According to DD-r2SCAN, the Sc-vacancy pair (Sc_Al–V_N) in aluminium nitride (charge-state-specific ground-state geometry) (remark: not checked against measurements) has a transition level ε(0/+) measured from the VBM of 4.11 eV, a rate of change with pressure of ET − EV for the (+1/0) level of 1 meV/GPa and a linear pressure coefficient of E_CBM − ε(+1/0) of 43 meV/GPa.
At the ωB97M-V//ωB97X-D3(BJ) level, the reactant complex of the gas-phase ligand exchange AlHF2 + AlH3 → AlH2F + AlH2F (multiplicity: singlet) (remark: not checked against measurements) shows a 298 K enthalpy referenced to the isolated reactants of -114.5 kJ mol⁻¹.
At the ωB97M-V/SMD//B3LYP-D4 level, the aqueous cleavage of the Si-O bond of Si(CH3)(OH)2-OSiH3 (a cluster model of a low-k organosilicate) by OH⁻ (1 further explicit water, etchant at 1 mol/L, associative path) (remark: this method missed its lab check; with so few waters the barrier may be far off) shows a Δ‡G at 25 °C (greatest increase from the reactants or any preceding local minimum) of 52.9 kJ mol⁻¹, a common logarithm of the transition-state theory (TST) rate per bond per second in 1 molar etchant at 25 °C of 3.5 and a log_10 of the per-bond second-order Eyring rate constant (M⁻¹ s⁻¹) at 25 °C in the dilute limit of 7.8.
At the DFT-r2SCAN level, Ge (Fd-3m) substitutionally doped with 1.4×10²¹ cm⁻³ Be (3.12 at.%) (neutral dopants arranged periodically, fixed undoped r2SCAN cell, without spin-orbit interaction, Ec evaluated at L) (remark: not checked against measurements) shows an energy difference between the valence band edge and the Fermi level (Ev − EF) of 0.732 eV and a Fermi level position below the conduction band minimum of 1.137 eV.